First-principles data

formula & system & theory & remark & result \\
\hline
amorphous HfO2 with 6.7 OH per nm² & P atom (in C4H10O3P; bonded to 3 O and C) of reacted BuPO3H2 (split into C4H10O3P (on Hf) and H (on O)), coverage 0.42 per nm² & r2SCAN on r2SCAN+rVV10 geometries & one small patch, and a learned potential made the glass; other products may be lower & Bader charge on P in the ground state 3.51 e; QTAIM charge of P in the presence of the core hole, including the hole's charge 2.85 e; Bader electrons gained by the adsorbate upon core-hole creation (overestimates the charge transfer) 0.18 \\
gallium phosphide (GaP) & Nb$_{Ga}$ center, charge +2 & r2SCAN meta-GGA & - & mean QTAIM charge q(P) of 4 atoms 2.4 Å from the centre of the defect -0.91 e; mean QTAIM charge q(Ga) of 12 atoms 3.9 Å from the centre of the defect 0.80 e \\
indium phosphide (InP) & Nb$_{In}$ center, charge +2 & r2SCAN meta-GGA & - & mean QTAIM charge q(P) of 4 atoms 2.4 Å from the centre of the defect -0.93 e; mean QTAIM charge q(In) of 12 atoms 4.2 Å from the centre of the defect 0.83 e \\